DFT results

| Crystal | System | Theory | Remark | ΔE_B(Zn 2p) with respect to the pristine-film Zn average [eV] |
|---|---|---|---|---|
| amorphous indium gallium zinc oxide with an atomic ratio of In:Ga:Zn = 1:1:2 | Zn atom (neighbours O at 1.93, 1.99 and 2.02 Å; H at 1.68 Å; nearest metal In at 3.09 Å; 1.68 Å from the defect) at an O vacancy holding one H (charge -1; as H on metal; the missing O was bonded to 2 In and 2 Zn; nearest metals Zn at 1.9 Å, In at 2.1 Å, Zn at 2.7 Å, In at 3.0 Å and Ga at 3.2 Å) | HSE06 ΔSCF on r2SCAN geometries | not checked against measurements; a learned potential made the glass; metals trap two of the electrons, and in HSE06 such forms are almost never as stable as charge +1; without the cell's charged background, about 0.2 eV higher per unit of positive charge | 0.56 |